First-principles data

## GeS6SiW [P2, no. 3]
GGA-PBE results
mean distance from the W site to its 4 nearest neighbours: 2.212 Å